{"compound": "Fe3 Sb1 W2", "space_group": "#194", "method": "PET-OMat-S (machine-learned potential)", "remark": "without LO-TO splitting", "top optical phonon [cm-1]": 386}
{"compound": "Ag1 Cu3", "space_group": "#59", "method": "GGA-PBEsol", "remark": "without LO-TO splitting", "top optical phonon [cm-1]": 249}
{"compound": "Au4 Ba2 In1 Si3", "space_group": "#115", "method": "GGA-PBEsol", "remark": "without LO-TO splitting", "top optical phonon [cm-1]": 293}
{"compound": "ordered Sn0.5Ge0.5C2", "space_group": "#156", "method": "PET-OMAD-S (machine-learned potential)", "remark": "without LO-TO splitting", "top optical phonon [cm-1]": 1224}
{"compound": "Co1 Ir7", "space_group": "#225", "method": "GGA-PBEsol", "remark": "without LO-TO splitting", "top optical phonon [cm-1]": 222}
{"compound": "As4 Ca5 Ga2", "space_group": "#64", "method": "PET-OMat-S (machine-learned potential)", "remark": "without LO-TO splitting", "top optical phonon [cm-1]": 247}
{"compound": "Be3 Mg1 Se4", "space_group": "#215", "method": "r²SCAN", "remark": "without LO-TO splitting", "top optical phonon [cm-1]": 542}
{"compound": "Co1 Pt3 Si4 Y2", "space_group": "#115", "method": "SevenNet-l3i5 (machine-learned potential)", "remark": "without LO-TO splitting", "top optical phonon [cm-1]": 370}
{"compound": "γ-titanium monoaluminide", "system": "under uniaxial strain of +1.5% in the [110] direction", "method": "DFT-LDA", "remark": "without LO-TO splitting", "top optical phonon [cm-1]": 319}
{"compound": "Sb1 Sc5 Te4", "space_group": "#71", "method": "PET-MAD-S 1.6 (machine-learned potential)", "remark": "without LO-TO splitting", "top optical phonon [cm-1]": 211}
{"compound": "Nb3Mo3PbGe", "space_group": "R3", "method": "GGA-PBEsol", "remark": "without LO-TO splitting", "top optical phonon [cm-1]": 260}
{"compound": "Br6 Fe1 K2 Na1", "space_group": "#225", "method": "PET-OMat-S (machine-learned potential)", "remark": "not the ground state; without LO-TO splitting", "top optical phonon [cm-1]": 182}